Computed values

Calculations on Zr<sub>3</sub>Rb<sub>2</sub>OF<sub>12</sub> (space group R-3m, rhombohedral) with DFT (r2SCAN) (remark: without LO-TO splitting) yield a highest-frequency Γ mode without LO–TO splitting of 661 1/cm.